Simulation summary

According to r2SCAN meta-GGA, Hf6InPb (space group P4/mmm) has a formation energy of -0.14 eV per atom. According to DFT (PBEsol), CeHfCo4B4 (space group P4/mmm, No. 123) has a log10 of the Kondo temperature in K of 3.7, a share of the time for which Ce's 4f shell is empty, in the Kondo model of 45 % and a mean strength of the 4f shell's mixing over the 3 eV below the Fermi level of 144 meV. Experiment gives Co2TiO4 (Fd-3m) a formation enthalpy of -2.1428 eV/atom (298 K). At the r2SCAN+U+rVV10 level, spinel cobalt orthotitanate (space group Fd-3m, No. 227) shows a formation energy of -2.11 eV per atom. Experimentally, Rb2O2 (Immm) has a formation enthalpy of -472 kJ/mol (298 K). At the r2SCAN meta-GGA level, rubidium peroxide (space group P-62m, No. 189) shows a formation energy of -1.09 eV per atom. According to r2SCAN meta-GGA, YCo2H4 (space group I41/a, No. 88) has a largest atomic moment of 0.70 μB, a magnetisation of 0.28 T, a size of the spin polarisation at Fermi level of 9 % and a lead of parallel spins over the best other order of 6 meV per magnetic atom. At the r2SCAN meta-GGA level, Be9BO9N (space group P3m1) shows a formation energy of -2.78 eV per atom. At the HSE06 hybrid DFT level, AgAu4I5 (space group P-421m, No. 113) shows a theoretical band gap of 2.19 eV. According to HSEsol, CsAuI3 (space group C2/m, No. 12) has a formation energy of -0.75 eV per atom.